First-principles data

SrMgZnF6 (P312) | HSE06+BSE | binding energy E_bind of the lowest momentum-direct exciton: 2.123 eV | spectral position of the lowest-energy bright exciton: 6.601 eV | refractive index at λ = 589 nm from the Bethe–Salpeter equation: 1.487
CoNi (P-6m2, No. 187), (11-20) facet, 7.3 Å thin film | LDA (remark: doubtful: it includes the strain energy of another functional's geometry) | E_surf: 3.53 J m⁻²
CaSn2S5 (Pmmn), sheet, 2 layers | optB88-vdW | conduction-band effective mass: 0.29 m₀
Ag4Cu5, (001) surface slab, film thickness ~12 Å, {531}-oriented with respect to the parent cubic axes | PBEsol | cell length a: 4.620 Å | b-axis lattice constant: 4.697 Å | mean nearest-neighbour distance: 2.538 Å | vertical height h between the lowest and highest atoms: 10.61 Å